| Crystal | Case | Theory | Remark | Free-surface segregation energy from a substitutional site in bulk NiSi2 (negative if bound) (solute on the NiSi2 fracture surface) [eV] |
|---|---|---|---|---|
| Sb substituting for Si at the metastable form of the coincidence interface of Si-terminated NiSi2(111) with N-terminated TiN(111) | solute coverage 1 atom per 0.88 nm², 7:12 coincidence cell, 10.9° rotation, TiN strained -2.8% and -2.8% | r²SCAN | not checked against measurements; an idealized interface, with no sites tried inside the TiN; the clean interface may be only metastable; the fracture surfaces are metastable; the conductor would break within itself first | -3.32 |